## CsHg4As3 in P4/mmm
GGA-PBE results
E_form: 0.01 eV atom⁻¹

## TiMoS2Se2, nanosheet
GGA-PBEsol results
E_form: -0.88 eV atom⁻¹

## monoclinic VNbO4 in #14
vdW-DF results
remark: doubtful: it includes the strain energy of another functional's geometry
E_form: -2.57 eV atom⁻¹

## rhombohedral Zr2Ti2CN3 in #166
GGA-PBEsol results
E_form: -1.68 eV atom⁻¹

## hexagonal NiBN2 in #187
LDA results
E_form: 0.08 eV atom⁻¹

## tetragonal KNaSe in #129
GGA-PBEsol results
E_form: -1.05 eV atom⁻¹

## BaPbZr2O6 in P4/mmm
LDA results
E_form: -3.34 eV atom⁻¹

## orthorhombic Fe3NiP2 in #26
GGA-PBE results
E_form: -0.49 eV atom⁻¹

## Li4AuInSn2 in R-3m
PET-OMat-S (machine-learned potential) results
E_form: -0.39 eV atom⁻¹

## rhombohedral AlB4Sb5 in #160
GGA-PBE results
E_form: 0.38 eV atom⁻¹

## orthorhombic Mo2VReS8 in #25
PBE+D3(BJ) results
E_form: -0.87 eV atom⁻¹

## rhombohedral CuAlSSe in #160
LDA results
E_form: -0.71 eV atom⁻¹

## orthorhombic Sc2BiAl3O9 in #65
MACE-MPA-0 (machine-learned potential) results
E_form: -2.72 eV atom⁻¹

## orthorhombic Pt2AuAg in #25
GGA-PBE results
remark: doubtful: it includes the strain energy of another functional's geometry
E_form: 0.03 eV atom⁻¹

## cubic Zr3Al in #223
rVV10 results
E_form: -0.23 eV atom⁻¹

## TbLaMn8C2 in Amm2
GGA-PBE results
E_form: 0.02 eV atom⁻¹

## K4ZnBi2 in C2221
r²SCAN results
E_form: -0.49 eV atom⁻¹

## tetragonal ScAuTi2O6 in #121
optB88-vdW results
E_form: -2.80 eV atom⁻¹

## tetragonal InNaSe in #123
SevenNet-0 (machine-learned potential) results
E_form: -0.47 eV atom⁻¹

## hexagonal V3Te4 in #176
rSCAN results
remark: doubtful: it includes the strain energy of another functional's geometry
E_form: -0.34 eV atom⁻¹

## orthorhombic BaSrHfTiO6 in #47
LAK results
remark: doubtful: it includes the strain energy of another functional's geometry
E_form: -3.61 eV atom⁻¹

## Ba2ZrPbO6 in P4/mmm
GGA-PBEsol results
E_form: -2.57 eV atom⁻¹

## GeScBiTe4 in Cmme
LDA results
remark: doubtful: it includes the strain energy of another functional's geometry
E_form: -0.39 eV atom⁻¹

## hexagonal ZnSnN2 in #187
optB86b-vdW results
E_form: 0.64 eV atom⁻¹

## HfCoSiGe in Pm
GGA-PBEsol results
E_form: -0.43 eV atom⁻¹

## InGa7P5As3 in Cm
GGA-PBE results
E_form: -0.36 eV atom⁻¹

## Pb3Hg3Se2Te4 in P3m1
GGA-PBEsol results
E_form: -0.16 eV atom⁻¹

## CrFeNiZn in P4mm
GGA-PBEsol results
E_form: 0.26 eV atom⁻¹

## tetragonal AlTaO4 in #119
GGA-PBE results
remark: doubtful: it includes the strain energy of another functional's geometry
E_form: -2.83 eV atom⁻¹

## monoclinic RbK2FeO3 in #12
PBE+U results
E_form: -1.63 eV atom⁻¹

## tetragonal InNaO in #123
GGA-PBE results
E_form: -0.93 eV atom⁻¹

## ZrTaC2 in P4/mmm
GGA-PBEsol results
E_form: -0.81 eV atom⁻¹